NiIn4 (Pm-3m) by HISS+SOC => electronic density of states near the Fermi level (within about 0.2 eV) 0.421 states/eV per atom